1. In2AlSb3 in No. 36: HSEsol computed smallest valence-to-conduction band gap at the same k-point 0.803 eV
2. Ag2Pb2BrCl5 in No. 8: PET-MAD-S 1.6 (machine-learned potential) enthalpy of formation -1.0 eV/atom